Calculated properties

[HSE06] Tl5O2I (P21/m): calculated band gap = 1.11 eV
[optB86b-vdW] gamma-PdCl2 (P21/c): net moment = 0.00 μB per atom
[r2SCAN+U] triclinic SrMn4O5 (P-1, triclinic): volume = 12.1 Å³ per atom
[r2SCAN] tetragonal CaFe2Si2 (I4/mmm, tetragonal) (remark: the magnetic order is undecided): magnetisation = 0.60 T, size of the spin polarisation at Fermi level = 58 %, lead of parallel spins over the best other order = 2.7 meV per magnetic atom